Computed values

With DFT-PBEsol, we obtain for a neutral C monovacancy (V_C) (next to 1 Hf and 5 Ta) in HfTa3C4 (I4/mmm, No. 139) (32-atom cell) a DOS within ~0.4 eV of E_F of 0.310 states/eV per atom.
With HSE12+SOC, we obtain for the (010) surface of SrInClBr2 (P21/m) (7.1 Å film) a CBM depth below vacuum of 1.9 eV.
Calculations on Ti2RuAu(110) (P4/mmm, No. 123) (4.3 Å film) with PET-OMat-S (machine-learned potential) yield a specific surface energy of 1.6 J/m^2.
With DFT-r2SCAN, we obtain for InGa2BAs4(010) (Cm, No. 8) (3.9 Å film) an ionisation energy of 5.5 eV.
With DFT-r2SCAN, we obtain for In-site Hg (Hg_In) in In6Ga2PtO8 (Fm-3m, No. 225) (1 in 12) a substitution energy E_sub of 3.1 eV.
With DFT-PBEsol, we obtain for MgTlO6I (P312, No. 149) (remark: doubtful: the gap is so narrow that the bands may be crossed or inverted) a calculated smallest direct gap of 0.307 eV.
Calculations on ScZr4In(010) (Cmmm, No. 65) (14.1 Å film) with r2SCAN+SOC yield an electron work function of 3.9 eV.
With DFT-r2SCAN, we obtain for O-site P (P_O) (site 2 of 3) in LaBiAl2O6 (Imm2, No. 44) (4.17% P) an a of 5.410 Å, a lattice constant b of 7.758 Å, a lattice parameter c of 5.433 Å, an average of the 2 shortest interatomic distances from the doping site of 2.253 Å and an atomic volume change ΔΩ/Ω_0 of 3.674 %.
Calculations on TiCu3AgAl (Amm2, No. 38) with DFT-r2SCAN yield a DOS within ~0.4 eV of E_F of 0.324 states/eV per atom and an energy of mixing ΔE_mix (reference states: TiCu4Al and TiAg4Al, both in space group Cmmm) of 47.94 meV atom⁻¹.
With DFT-HSE06, we obtain for NbNi4P2(001) (P4_2/mnm, No. 136) (8.8 Å film) a DOS within ~0.2 eV of E_F of 0.380 states/eV per atom.
With r2SCAN+rVV10, we obtain for La2OSe2(100) (Cmc2_1, No. 36) (6.2 Å film) an ionisation energy of 4.6 eV.
With DFT-r2SCAN, we obtain for RbMgIrCl6 (P312) a formation energy from the elements of -1.6 eV atom⁻¹.